DFT results

monoclinic SrVO₃ (P2₁/m) was studied in r2SCAN+U shifted to the HSE06 gap, where its calculated excess of the optical onset over the energy gap equals 0.10 eV, its direct optical absorption onset E_onset at 10 μm⁻¹ equals 4.30 eV, its direct optical absorption coefficient α at λ = 589 nm equals 0.00 per μm and its limiting efficiency of a 0.5-micrometre-thick solar cell based on the direct absorption spectrum equals 7.4 %.
rhombohedral KYTeSe (R3m) was studied in r2SCAN+rVV10 shifted to the HSE06 gap, where its calculated excess of the optical onset over the energy gap equals 0.95 eV, its direct optical absorption onset E_onset at 10 μm⁻¹ equals 3.12 eV, its direct optical absorption coefficient α at λ = 589 nm equals 0.00 per μm and its limiting efficiency of a 0.5-micrometre-thick solar cell based on the direct absorption spectrum equals 2.6 %.